Computed values

When YGaCl₆ in R3̄ is calculated with r²SCAN (remark: doubtful), the orientationally averaged effective hole mass (harmonic average) is 1.126 m_e.
We ran r²SCAN on PbTl₂Se₂O₈ in R3̄m (remark: doubtful: two programs disagree under PBEsol) and found that its orientationally averaged effective hole mass (harmonic average) is 2.482 m_e.
When ordered CsPt₂Se₀.₅S₂.₅ in Cm is calculated with r²SCAN (remark: doubtful: two programs disagree under PBEsol), the orientationally averaged effective hole mass (harmonic average) is 1.329 m_e.
We ran HSE06+D3 on C₃H₉ClSn in P2₁/m (under 2 GPa pressure) (remark: doubtful) and found that its orientationally averaged effective hole mass (harmonic average) is 2.352 m_e.
We ran r²SCAN on Be2Cd3SSe4 in I-4m2 (-3% biaxial strain in the (001) plane) (remark: doubtful) and found that its orientationally averaged effective hole mass (harmonic average) is 0.338 m_e.
When Li₅PO₅ in C2/m is calculated with r²SCAN (remark: doubtful), the orientationally averaged effective hole mass (harmonic average) is 1.957 m_e.
We ran rVV10 on beta-acetonitrile (C₂H₃N) (under 2 GPa pressure) and found that its orientationally averaged effective hole mass (harmonic average) is 1.468 m_e.
We ran r2SCAN+D3(BJ) on C₂₂H₂₄O₄ in P1̄ (remark: doubtful) and found that its orientationally averaged effective hole mass (harmonic average) is 7.303 m_e.